compound  system  method  remark  result
amorphous 2:1:2 indium-gallium-zinc oxide  O atom (neighbours Ga at 1.84 Å (which has 4 O), Zn at 1.87 Å (3 O), Zn at 1.91 Å (4 O); 3.33 Å from the defect) at an O vacancy (charge 0; the missing O was bonded to 2 In and 1 Zn; nearest metals In at 1.9 Å, Zn at 2.3 Å, Zn at 2.6 Å, In at 2.7 Å and Zn at 3.2 Å)  LAK ΔSCF on r2SCAN geometries  not checked against measurements; a learned potential made the glass; it may ionize in a larger cell  oxygen 1s core-level binding energy minus its mean value in the film without defects -0.32 eV
Zn2SnO4 (P4122) with 3.12% of the Zn atoms replaced by Ce (7.7×10²⁰ cm⁻³)  neutral dopant in a periodic supercell, site coordinated by 4 O, undoped r2SCAN lattice parameters, without SOC  r2SCAN  not checked against measurements; the relaxation didn't fully converge  mean energy of the third-lowest majority-spin Ce f level in the conduction band (above the valence band edge) 4.54 eV; bottom of the third-lowest majority-spin Ce f level in the conduction band (above the valence band edge) 4.31 eV; top of the third-lowest majority-spin Ce f level in the conduction band (above the valence band edge) 4.69 eV; filling of the third-lowest majority-spin Ce f level in the conduction band 0.0 %; share on Ce of the third-lowest majority-spin Ce f level in the conduction band 85 %
amorphous 1:4:1 indium-gallium-zinc oxide  O atom (of a hydroxyl; neighbours Ga at 1.85 Å (which has 4 O), In at 2.22 Å (6 O); H at 0.969 Å; 0.97 Å from the defect) at interstitial H (charge +1; as a hydroxyl; nearest metals Ga at 2.5 Å, In at 2.7 Å, Ga at 2.8 Å, In at 3.1 Å and Ga at 3.2 Å), 1 eV line broadening, absolute energy scale set by the measured peak of ZnO  r2SCAN with half a core hole  not checked against measurements; a learned potential made the glass  O K-edge XANES peak cross-section (only peak) 1.22 Mb
gas-phase dissociative ionization e⁻ + GeH3(hmds) → GeH3⁺ + hmds + 2 e⁻  hmds: bis(trimethylsilyl)amido  B2GP-PLYP-D3(BJ)//ωB97X-D3(BJ)  not checked against measurements  0 K thermochemical threshold energy 11.83 eV